DFT results

HfVSe4 in P2/m, No. 10 by PBE+D3(BJ) → electronic density of states near the Fermi level (within about 0.2 eV) 0.456 states/eV per atom, spin polarisation near the Fermi level 70.33 %, largest on-site spin moment 1.197 Bohr magnetons
CoNiSi in F-43m, No. 216 by DFT (PBEsol) → electronic density of states near the Fermi level (within about 0.2 eV) 1.591 states/eV per atom, Fermi velocity averaged over the Fermi surface 1.942 10⁵ m/s, spin polarisation near the Fermi level -64.88 %, largest on-site spin moment 1.174 Bohr magnetons
B2 CoAl in Pm-3m, (110) surface, 12.0 Å film by DFT (PBEsol) → electronic density of states near the Fermi level (within about 0.2 eV) 0.518 states/eV per atom
Ca3GaAl2Sb in Imm2, No. 44, (100) slab, 8.6 Å film by DFT (PBE) → electronic density of states near the Fermi level (within about 0.2 eV) 0.412 states/eV per atom
ZrC, film, in (110) orientation,, about 8 Å thick, with Nb for the outermost Zr by r2SCAN+SOC → electronic density of states near the Fermi level (within about 0.2 eV) 0.381 states/eV per atom
CsCl-type CoSi in Pm-3m, (110) surface, 11.7 Å film by WC → electronic density of states near the Fermi level (within about 0.2 eV) 0.611 states/eV per atom, spin polarisation near the Fermi level -14.77 %, largest on-site spin moment 0.584 Bohr magnetons
TiCrC2 in R-3m, (11-20) surface, 8.8 Å film by DFT (r2SCAN) (remark: doubtful) → electronic density of states near the Fermi level (within about 0.2 eV) 0.417 states/eV per atom
rhombohedral Sb in R-3m, (0001) surface, 11.1 Å film by DFT (LDA) (remark: doubtful) → electronic density of states near the Fermi level (within about 0.2 eV) 0.070 states/eV per atom
LuNi2B2C in I4/mmm by DFT (r2SCAN) → electronic density of states near the Fermi level (within about 0.2 eV) 0.500 states/eV per atom
2H Cu3Al martensite, (100) slab, 4.2 Å film by DFT (LDA) → electronic density of states near the Fermi level (within about 0.2 eV) 0.420 states/eV per atom
Ta2NbN3 in Imm2, No. 44, (010) slab, 13.5 Å film by PW91 → electronic density of states near the Fermi level (within about 0.2 eV) 0.370 states/eV per atom
Fe2Co2PtNi in Amm2, No. 38, (010) slab, 3.6 Å film by DFT (PBEsol) → electronic density of states near the Fermi level (within about 0.2 eV) 1.391 states/eV per atom, spin polarisation near the Fermi level -69.12 %, largest on-site spin moment 2.897 Bohr magnetons